Within DFT-HSE06, CaGe2P2 (space group R-3m, No. 166) is found to have a DOS near E_F (about ±0.4 eV) of 0.079 states/eV per atom.